1. half-Heusler TiPtGe [F-43m], Sc substituting for Ge, 1 in 8: optB88-vdW net spin moment of the cell 1 μB, largest spin moment on one atom 0.282 μB
2. Cd2SnO4 [Pbam], Cr substituting for Sn, 1 in 4: PBEsol net spin moment of the cell 1.938 μB, largest spin moment on one atom 1.737 μB
3. ZrSHCl [R3m], neutral Zr vacancy, 28-atom cell: rev-vdW-DF2 (remark: doubtful) net spin moment of the cell 0.211 μB, largest spin moment on one atom 0.025 μB
4. BaH2TeO2F4 [#31], antimony atom occupying a tellurium lattice site, 1/4 substitution: PBEsol net spin moment of the cell 1 μB, largest spin moment on one atom 0.188 μB
5. K2CoF2Br2 [#12], chlorine atom occupying a bromine lattice site, with 12.5% chlorine: LDA+U net spin moment of the cell 12 μB, largest spin moment on one atom 2.667 μB
6. La2Ni2O5 [#15], sulfur atom occupying an oxygen lattice site (4-fold site), 1/20 substitution: BEEF-vdW (remark: doubtful: the moment doesn't fit the electron count, so bands are partly filled on this k-mesh) net spin moment of the cell 7.017 μB, largest spin moment on one atom 1.344 μB
7. VPt9Pd2 [#123], chromium atom occupying a vanadium lattice site, 1/4 substitution: OFR2 (remark: doubtful) net spin moment of the cell 4.628 μB
8. Pd9Ni2Te [P4/mmm], neutral Pd vacancy (site 4 of 4), 24-atom cell: HSE06 (remark: doubtful) net spin moment of the cell 10.14 μB